DFT results

Q: What does r2SCAN+rVV10 give for SnGeSSe [Pm]?
A: The a is 4.529 angstrom, the length of lattice vector b is 3.879 angstrom, the c is 10.97 angstrom and the conventional unit cell angle β is 90.31 degrees.

Task: estimate the DFT (PBEsol) result for V$_{2}$Ni$_{13}$ [P$\bar{1}$].
Answer: E$_{f}$ -0.14 eV/atom

Task: estimate the DFT (r2SCAN) result for the (11-20) surface of PtAg3 [R-3m] (4.2 Å film).
Answer: surface energy per unit area 1.39 J/m²

Task: estimate the hybrid DFT (HSE06) result for a neutral hafnium vacancy (site 3 of 3) in Hf$_{3}$NbAl$_{2}$C$_{2}$ [P3m1] (32-atom supercell).
Answer: electronic density of states near the Fermi level (within about 0.4 eV) 0.390 states/eV per atom

Task: estimate the r2SCAN+D3(BJ) result for selenium substituting for nitrogen in AgCNS [Pnnm] (1/8 substitution).
Answer: net spin magnetisation per cell 1 Bohr magnetons and maximum local spin moment 0.373 Bohr magnetons

Task: estimate the r2SCAN+rVV10 result for the Cs$_{2}$Cd$_{2}$SPo$_{2}$ (010) surface [C2/m] (4.7 Å slab).
Answer: electron affinity χ 2.57 eV

Task: estimate the r2SCAN+SOC result for Ag substituting for Mg in MgTi3C [Pm-3m] (1 in 7).
Answer: electronic density of states near the Fermi level (within about 0.4 eV) 0.582 states/eV per atom

Q: What does BEEF-vdW give for the Co$_{5}$Cu$_{2}$ (100) surface [Immm] (6.2 Å slab)?
A: The total magnetic moment per atom is 1.26 μB/atom.

Task: estimate the DFT (r2SCAN) result for bismuth substituting for tellurium (next to 1 Ag and 3 Mn) in NaAgMnTe$_{2}$ [P3m1] (1/12 substitution) (remark: not the ground state).
Answer: net spin magnetisation per cell 29 Bohr magnetons and maximum local spin moment 4.536 Bohr magnetons

Task: estimate the DFT (r2SCAN) result for the YScIr (001) surface [Pnma] (4.3 Å slab).
Answer: surface energy per unit area 0.91 J/m²

Q: What does HISS give for a thin film exposing the (010) face of Ru$_{2}$CuAl$_{3}$ (~12 Å thick ({110} of the parent cubic lattice))?
A: The vacuum work function is 4.77 eV.

Q: What does DFT (PBEsol) give for a neutral zinc vacancy (site 2 of 3) in BaPtZn$_{4}$ [Pmma] (24-atom supercell)?
A: The electronic density of states near the Fermi level (within about 0.4 eV) is 0.464 states/eV per atom.

Q: What does DFT (PBEsol) give for tellurium substituting for selenium in Pd$_{3}$Se$_{4}$ [I4$_{1}$/amd] (1/16 substitution)?
A: The electronic density of states near the Fermi level (within about 0.4 eV) is 0.515 states/eV per atom.

Q: What does BLYP give for the WPt$_{12}$ (001) surface [Im$\bar{3}$] (3.7 Å slab)?
A: The vacuum work function is 5.02 eV.

Task: estimate the r2SCAN+SOC result for sodium substituting for niobium in Nb$_{3}$Te$_{4}$ [P6$_{3}$/m] (1/18 substitution) (remark: doubtful: it includes the strain energy of another functional's geometry).
Answer: substitutional energy 0.27 eV

Q: What does rVV10 give for a two-dimensional crystal of PbAt$_{2}$ [P6$_{3}$mc] (4 monolayers)?
A: The electron affinity χ is 4.26 eV.

Task: estimate the DFT (r2SCAN) result for the USiS (100) surface [P4/nmm] (9.3 Å slab).
Answer: electronic density of states near the Fermi level (within about 0.2 eV) 0.656 states/eV per atom, spin polarisation near the Fermi level 42.17 % and maximum local spin moment 2.418 Bohr magnetons

Q: What does rVV10 give for AtBr$_{3}$ [Cmc2$_{1}$]?
A: The calculated density is 5.270 g/cc, the average distance from each atom to its closest neighbor is 2.776 angstrom, the a is 7.048 angstrom, the length of lattice vector b is 9.383 angstrom, the c is 8.571 angstrom and the average distance between each Br atom and its closest neighbour is 2.798 angstrom.

Q: What does rVV10 give for calcium substituting for zirconium in ferroelectric orthorhombic zirconium dioxide (dopant: Ca, 25%)?
A: The net spin magnetisation per cell is 2 Bohr magnetons and the maximum local spin moment is 0.494 Bohr magnetons.

Q: What does DFT (LDA) give for the CdHgZnSe$_{3}$ (010) surface [Cm] (10.5 Å slab)?
A: The electron affinity χ is 4.55 eV.

Task: estimate the AM05 result for the (10-11) surface of CaMg2P2O8 [P-3] (11.5 Å film).
Answer: theoretical minimum direct band gap 4.679 eV

Q: What does DFT (r2SCAN) give for Nb substituting for Cd in Cu2CdSiSe4 [Pmn21] (1 in 4)?
A: The net spin magnetisation per cell is 1.005 Bohr magnetons and the maximum local spin moment is 0.762 Bohr magnetons.

Q: What does PET-MAD-S 1.6 (machine-learned potential) give for tin substituting for aluminum in Hf$_{3}$Ti$_{3}$Al$_{2}$ [Pmmm] (1/8 substitution)?
A: The substitutional energy is -0.20 eV.

Task: estimate the HSE03 result for the (010) surface of In3AsS3 [Cm] (4.0 Å film).
Answer: theoretical minimum direct band gap 2.149 eV